Calculated properties

Task: estimate the DFT-PBEsol result for ordered Cu<sub>2</sub>GeTe<sub>1.5</sub>Se<sub>1.5</sub> [P1, No. 1].
Answer: mixing energy relative to Cu<sub>2</sub>GeSe<sub>3</sub> and Cu<sub>2</sub>GeTe<sub>3</sub> in the Cmc21 structure 5.001 meV per atom